Calculated properties

Compound & Space group & Case & Method & Computed smallest direct gap [eV] \\
\hline
ordered Si$_{0.5}$Ge$_{0.5}$O$_{2}$ & C222$_{1}$, orthorhombic & - & HSE06 hybrid DFT & 6.111 \\
SnPb$_{2}$GeS$_{4}$ & Pm, monoclinic & - & DFT-LDA & 1.023 \\
Ga$_{2}$InB$_{2}$P$_{5}$ & I$\bar{4}$m2, tetragonal & - & DFT (PBEsol) & 0.364 \\
(100)-oriented ordered NaCl$_{0.6}$Br$_{0.4}$ surface & C2/m, monoclinic & 9.1 Å film & HSE06@PBE & 5.545 \\